Compound; Symmetry; Case; Method; Result
MgMn2S4; P2/m; -; HSE06; "electronic permittivity 9.48; refractive index 3.08; birefringence 0.841; reflectance below the gap 0.260; electronic polarisability 23.0 Å³ per formula unit"
tetragonal Sn2CdMgAs4; I-4; at 300 K; r2SCAN+rVV10; "frequency below which heat is carried in 100 nm grains (50%) 44 cm-1; frequency below which heat is carried in 100 nm grains (90%) 105 cm-1"